Task: estimate the DFT (PBE) result for CoAg (space group P-6m2).
Answer: total magnetic moment per atom 0.88 μB/atom

Q: What does DFT (PBE) give for VGeO₄ (space group #65) (1/1 SL)?
A: The total magnetic moment per atom is 0.16 μB/atom.

Task: estimate the DFT (PBEsol) result for CoPdNi2 (space group P2/m).
Answer: total magnetic moment per atom 0.85 μB/atom

Q: What does DFT (PBE) give for Co₂Al₂WTi (space group #115) (2/2 SL)?
A: The total magnetic moment per atom is 0.11 μB/atom.

Q: What does PBE+D3(BJ) give for vanadium(IV) selenide (space group #164) (remark: not the ground state)?
A: The total magnetic moment per atom is 0.15 μB/atom.

Task: estimate the DFT (PBEsol) result for Sn₂Mn₃V₃ (space group #187).
Answer: total magnetic moment per atom 0.45 μB/atom

Task: estimate the DFT-LDA result for a sheet of VSSe (two layers, turned 180°, Se over Se).
Answer: total magnetic moment per atom 0.10 μB/atom

Q: What does DFT (PBEsol) give for FeW (space group P4/mmm) (3 + 3 superlattice)?
A: The total magnetic moment per atom is 0.94 μB/atom.

Q: What does DFT (PBEsol) give for PtNiCo₂Si₄ (space group #25) (2/2 SL)?
A: The total magnetic moment per atom is 0.07 μB/atom.

Task: estimate the LDA (VWN) result for a nanosheet of cobalt dibromide (two monolayers in the same orientation, bromine above cobalt).
Answer: total magnetic moment per atom 1.00 μB/atom

Task: estimate the DFT (PBEsol) result for Mn2Cu2Cd2AlIn (space group P4mm) (1 + 1 superlattice).
Answer: total magnetic moment per atom 0.74 μB/atom

Task: estimate the DFT (PBEsol) result for Cr₂ZrHfC₂N₂ (space group #156) (1/1 SL) (remark: not the ground state).
Answer: total magnetic moment per atom 0.42 μB/atom